Simulation summary

gaseous AlCl2(dmae), name: dichloro(2-dimethylaminoethoxo)aluminium | r²SCAN-D4//ωB97X-D3(BJ) (remark: not checked against measurements; the ion is at best metastable; a dipole-bound anion wouldn't show in this basis) | electron affinity E(optimized neutral) − E(optimized anion) -0.26 eV
gaseous IrOF3, name: trifluorooxoiridium | PBE0-D3(BJ)//ωB97X-D3(BJ) (remark: not checked against measurements; a ground state's spin is unsure) | electron affinity E(optimized neutral) − E(optimized anion) 4.12 eV | VDE of the anion 4.50 eV